First-principles data

Task: estimate the r²SCAN result for wolframite-type WMgO₄.
Answer: mass per unit volume 6.89 g/cm^3, E_hull (compound itself excluded from the hull) -99 meV per atom and crystal binding energy relative to isolated atoms 6.16 eV/atom
Measurements on it find a density of 6.89 g/cm³.